Simulation summary

## monoclinic HfO2 (P21/c), interstitial H next to interstitial H, net spin 1 μB at charge -1 and 0 μB at charge -2, in a metastable form at charge -1
HISS results
remark: one charge is never the lowest (negative U); it has rearranged away from the named sites; the pair isn't bound at some charges; the host also self-traps holes; such values missed their lab check
PL FWHM (0 K, hole capture, initial charge -2): 0.56 eV

## 4H-silicon carbide, calcium substituting for silicon (Ca_Si), k configuration on the Si sublattice, M(q = +1) = 1 μ_B, M(q = 0) = 2 μ_B
HISS results
remark: the spin is unsure; may be a broken-symmetry spin state; such values missed their lab check
luminescence band width at 0 K for capture of an electron by the defect with charge +1: 0.35 eV

## zinc-blende Si0.5Ge0.5 (F-43m), silicon vacancy (V_Si), chemically ordered alloy, total spin moment of 2 μ_B in the 0 charge state and 3 μ_B in the -1 charge state, with the 0 state in a metastable geometry
HISS results
remark: the spin is unsure; such values missed their lab check
luminescence band width at 0 K for capture of an electron by the defect with charge 0: 0.10 eV
PL FWHM (0 K, hole capture, initial charge -1): 0.10 eV

## monoclinic ZrO2 (P21/c), S on O's site, on the O site with 3 Zr neighbours at a mean 2.09 Å, net spin 1 μB at charge +5 and 0 μB at charge +4, in a metastable form at charge +4
DD-r²SCAN results
remark: it has rearranged away from the named sites; one charge is never the lowest (negative U); an unsure charge correction; such values missed their lab check
luminescence band width at 0 K for capture of an electron by the defect with charge +5: 0.58 eV

## beta-Si3N4 (P63/m), Rh on Si's site, net spin 2 μB at charge -1 and 3 μB at charge -2
DD-r²SCAN results
remark: such values missed their lab check
luminescence band width at 0 K for capture of an electron by the defect with charge -1: 0.57 eV
PL FWHM (0 K, hole capture, initial charge -2): 0.52 eV

## silicon, substitutional yttrium dopant (Y_Si), total magnetic moment 0 μB for q = +1 and 1 μB for q = 0
DD-r²SCAN results
remark: such values missed their lab check
luminescence band width at 0 K for capture of an electron by the defect with charge +1: 0.03 eV

## alpha-Al2O3 (R-3c), vacancy of Al, net spin 3 μB at charge +2 and 2 μB at charge +1
DD-r²SCAN results
remark: the same atoms are lower as another defect; such values missed their lab check
luminescence band width at 0 K for capture of an electron by the defect with charge +2: 0.82 eV

## germanium, substitutional bismuth dopant next to the vacancy (Bi_Ge–V_Ge), total magnetic moment 1 μB for q = 0 and 2 μB for q = -1
HISS results
remark: the spin is unsure; such values missed their lab check
luminescence band width at 0 K for capture of an electron by the defect with charge 0: 0.09 eV
PL FWHM (0 K, hole capture, initial charge -1): 0.07 eV

## α-quartz SiO2 (P3221), interstitial Cu, net spin 1 μB at charge 0 and 0 μB at charge -1, in a metastable form at charge -1
DD-r²SCAN results
remark: one charge is never the lowest (negative U); such values missed their lab check
luminescence band width at 0 K for capture of an electron by the defect with charge 0: 0.68 eV
PL FWHM (0 K, hole capture, initial charge -1): 0.67 eV

## wurtzite GaN (P63mc), interstitial W, net spin 0 μB at charge +4 and 1 μB at charge +3, in a metastable form at charge +3
DD-r²SCAN results
remark: such values missed their lab check
PL FWHM (0 K, hole capture, initial charge +3): 0.40 eV

## c-indium oxide, phosphorus substituting for oxygen (P_O), total magnetic moment 1 μB for q = +4 and 0 μB for q = +3
HISS results
remark: it has rearranged away from the named sites; one charge is never the lowest (negative U); one vibration describes it poorly; the host also self-traps holes; such values missed their lab check
PL FWHM (0 K, hole capture, initial charge +3): 0.34 eV

## C (Fd-3m), Be on C's site, net spin 1 μB at charge -1 and 0 μB at charge -2
DD-r²SCAN results
remark: such values missed their lab check
luminescence band width at 0 K for capture of an electron by the defect with charge -1: 0.51 eV
PL FWHM (0 K, hole capture, initial charge -2): 0.45 eV

## InGaZnO4 (P2/m), interstitial N, with its cations ordered, net spin 0 μB at charge +5 and 1 μB at charge +4
HSE06 hybrid DFT results
remark: a lower electronic state was found; one charge is never the lowest (negative U); an unsure charge correction; such values missed their lab check
luminescence band width at 0 K for capture of an electron by the defect with charge +5: 0.45 eV